According to r2SCAN meta-GGA, Ba3SiO5 (I4/mcm) has a strain at the best match to Si(001) that keeps its symmetry of 5.5 %, a smallest cell that fits Si(001) within 2% of 237 Å², a strain at the best simple match to Si(001) that keeps its symmetry of 5.5 % and a strain at the best simple match to Si(001) of 5.5 %.
According to r2SCAN+U, LaMnFeO6 (P312) has a magnetic moment of 0.00 μB per atom.
At the r2SCAN meta-GGA level, LaMn2Si2 (#139) shows a density of 5.48 g/cm³, an energy above competing phases of -80 meV/atom, a cohesive energy of 4.58 eV/atom and a states at Fermi level of 0.58 per eV per atom.
At the r2SCAN meta-GGA level, Heusler Pd2MnAl shows a density of 8.41 g/cm³, an energy above competing phases of 17 meV/atom, a cohesive energy of 4.47 eV/atom and a states at Fermi level of 0.41 per eV per atom.
At the HSE06 hybrid DFT level, Ba2SrAlO4F (#129) shows a calculated least direct gap of 4.22 eV.